First-principles data

- InGaAlP3 (P3m1): PBE a-axis length 3.998 Å, c lattice constant 9.810 Å, ρ 3.722 g cm⁻³, mean nearest-neighbour distance 2.407 Å, minimum distance from P to its nearest neighbors 2.374 Å, maximum first-shell bond length around phosphorus 2.577 Å